Computed values

Cu2CdO4 (space group I4_1/a, #88) by strained cells' levels (r²SCAN, without spin-orbit coupling) → holes' deformation potential 0.8 eV
Bi2Te3 (space group R-3m, #166) by strained cells' levels (r²SCAN, without spin-orbit coupling) → holes' deformation potential 5.0 eV
ordered Mg0.25Cd0.25Zn0.5Te (space group I-4, #82), temperature: 900, bands: hse06, carriers: holes, doping: 19 by strained cells' levels (r²SCAN, without spin-orbit coupling) → holes' deformation potential 1.3 eV
WSe2 (space group R3m, #160) by strained cells' levels (r²SCAN, without spin-orbit coupling) → holes' deformation potential 4.2 eV
Na5CuI4 (space group I4/mmm, #139), temperature: 300, bands: hse06, carriers: holes, doping: 19 by strained cells' levels (r²SCAN, without spin-orbit coupling) → holes' deformation potential 0.7 eV
Ag2ZnSiTe4 (space group I-4), temperature: 600, bands: hse06, carriers: holes, doping: 19 by strained cells' levels (r²SCAN, without spin-orbit coupling) → holes' deformation potential 2.6 eV
ordered Cs0.5K0.5AgTe (space group P-3m1, #164), temperature: 300, bands: hse06, carriers: holes, doping: 19 by strained cells' levels (r²SCAN, without spin-orbit coupling) → holes' deformation potential 3.4 eV
Al2CS (space group I-42d, #122) by strained cells' levels (r²SCAN, without spin-orbit coupling) → holes' deformation potential 2.4 eV
ordered Cd0.5Zn0.5Te (space group I-42d, #122) by strained cells' levels (r²SCAN, without spin-orbit coupling) → holes' deformation potential 2.1 eV
BaZnCl4 (space group Pnna, #52) by strained cells' levels (r²SCAN, without spin-orbit coupling) → holes' deformation potential 1.0 eV
Al2S3 (space group R-3c, #167) by strained cells' levels (r²SCAN, without spin-orbit coupling) → holes' deformation potential 1.8 eV
ordered CuIn0.5Ga0.5Te2 (space group I-4, #82), temperature: 600, bands: hse06, carriers: holes, doping: 19 by strained cells' levels (r²SCAN, without spin-orbit coupling) → holes' deformation potential 2.3 eV
orthorhombic MgSiN2 by strained cells' levels (r²SCAN, without spin-orbit coupling) → holes' deformation potential 3.5 eV